HSE predicts that ordered Cs₀.₅Rb₁.₅KAs (#156) has a computed smallest direct gap of 0.663 eV.
HSE gives K5ClI4 (Immm) a computed smallest direct gap of 4.896 eV.
HSE gives LiZnAs (#194) a computed smallest direct gap of 1.718 eV. In experiments on LiZnAs (F-43m), the band gap is 1.51 eV.
DD-RSH-CAM predicts that ordered MgSiP₀.₅Sb₀.₅As (#5) ((001) biaxial strain, ε∥ = +3%, ε⊥ = 0) has a computed smallest direct gap of 1.548 eV.
GGA-PBEsol predicts that Zr2Pt2GePb (R3m) has a computed smallest direct gap of 1.278 eV.
evGW@r2SCAN gives LiNbO₂ (#194) a computed smallest direct gap of 2.735 eV.
HISS gives ordered In₀.₂Ga₀.₈As₀.₄Sb₀.₆ (#160) (+1.5% strain applied along the [0001] axis) (remark: doubtful) a computed smallest direct gap of 0.397 eV.
rMGGAC gives AgGaSe2 (P-4m2) (remark: doubtful: the run may have ended in a false, metastable or unconverged electronic or spin state) a computed smallest direct gap of 1.257 eV. As measured, AgGaSe2 (I-42d) has a band gap of 1.83 eV.